Calculated properties

Calculations on an adatom of Sb on free-standing monolayer InSe with r2SCAN+rVV10 (remark: such values missed their lab check) yield a trap level E_t − E_v (2+/1+) of -0.39 eV, a trap depth E_c − E_t (2+/1+) of 2.46 eV, a defect level ε(+2/+1) with respect to the vacuum level of -6.66 eV, a trap level E_t − E_v (1+/0) of 1.11 eV, a trap depth E_c − E_t (1+/0) of 0.96 eV and a defect level ε(+1/0) with respect to the vacuum level of -5.16 eV. With DD-RSH-CAM, we obtain for Zn on Mo's site in 3R-MoS2 (R3m) (remark: a charge may not be stable) a trap level E_t − E_v (2-/3-) of 1.31 eV and a trap depth E_c − E_t (2-/3-) of 0.07 eV.